Calculated properties

r2SCAN predicts that LaRh2ZnSi (001) in P4/nmm (Rh-terminated, with La beneath) has a workfunction of 3.61 eV.
r2SCAN gives the (11-20) surface of HfCrC in P-62m (ending in half a plane of Cr over 2 Cr) a workfunction of 3.88 eV.
r2SCAN predicts that the (10-14) surface of CoNi3 in R-3m (ending in CoNi3 over CoNi3) has a workfunction of 4.93 eV.
r2SCAN gives Cr3Si4 (001) in I4/mmm (Si-terminated, with Cr beneath) a workfunction of 4.49 eV.
r2SCAN gives Fe3Co4Ge2 (01-13) in P-3m1 (Fe3Co4Ge2-terminated, with Fe3Co4Ge2 beneath) a workfunction of 4.74 eV.
r2SCAN predicts that MAX-phase Cr2AlC (0001) (Cr-terminated, with C beneath) has a workfunction of 5.17 eV.
r2SCAN predicts that γ-Nb4N3 (101) in I4/mmm (NbN-terminated, with NbN and NbN beneath) has a workfunction of 3.34 eV.
r2SCAN predicts that the (100) surface of Ce4Tm11S22 in C2/m (ending in S over Tm) has a workfunction of 3.75 eV.
r2SCAN+rVV10 predicts that the (110) surface of maslovite (BiPtTe) (terminated by half a layer of Te, with BiPt2Te beneath) has a workfunction of 4.83 eV.
r2SCAN predicts that Ca2NiZn (001) in P21/m (Ca-terminated, with Zn beneath) has a workfunction of 2.55 eV.
r2SCAN+rVV10 gives the (310) surface of Sc5Bi4Te in I4/m (ending in Sc5Bi4Te over Sc5Bi4Te) a workfunction of 3.87 eV.
r2SCAN gives the (100) surface of Tb2MgGe2 in P4/mbm (ending in Ge over Tb) a workfunction of 3.85 eV.